crystal	system	theory	remark	shortest bond length Sr-C [Å]	longest bond length Sr-C [Å]	shortest bond length Sr-O (to the surface) [Å]	longest bond length Sr-O (to the surface) [Å]	height above the adsorbate-free surface's top heavy atom [Å]
α-cristobalite SiO<sub>2</sub>(101) surface with 4.9 single silanol groups per nm²	Sr atom (in C10H15Sr; bonded to 5 C, and to 4 O of the surface) of reacted Sr(C5Me5)2 (split into C10H15Sr (on O) and C10H16 (with H from the slab, with no bond to the surface)), coverage 0.61 per nm²	r²SCAN+rVV10	other products may be lower	2.73	2.79	2.36	2.81	0.7